[optB88-vdW] trigonal Al₂GeGa₅ (space group P3m1): density of states within about 0.2 eV of the Fermi level = 0.315 states/eV per atom
[PBE+D3] trigonal InB₃N₃P (space group P3m1): density of states within about 0.2 eV of the Fermi level = 0.254 states/eV per atom
[LDA (VWN)] trigonal Ga₃AlN₂As₂ (space group P3m1): density of states within about 0.2 eV of the Fermi level = 0.128 states/eV per atom
[PBEsol] Cu3In5 (space group Pm), -1.5% biaxial strain in the (001) plane, other dimensions held: density of states within about 0.2 eV of the Fermi level = 0.338 states/eV per atom, energy relative to the unstrained cell = 4.770 meV/atom, mean in-plane stress, positive in tension = -2.458 GPa
[PBEsol] cubic GaBSF₄ (space group F-43m), on the lattice of InBSF4 (remark: doubtful): density of states within about 0.2 eV of the Fermi level = 0.182 states/eV per atom
[r2SCAN] HfWMo2N4 (space group C2/m), +1% biaxial strain in the (001) plane: density of states within about 0.2 eV of the Fermi level = 0.330 states/eV per atom, energy relative to the unstrained cell = 4.627 meV/atom, mean in-plane stress, positive in tension = 7.217 GPa
[optB88-vdW] trigonal Hf₃CN₂ (space group P-3m1), -1% uniaxial strain along [0001]: density of states within about 0.2 eV of the Fermi level = 0.257 states/eV per atom
[r2SCAN] tetragonal tantalum vanadium selenide TaVSe₅ (space group I4mm), at 2 GPa: density of states within about 0.2 eV of the Fermi level = 0.606 states/eV per atom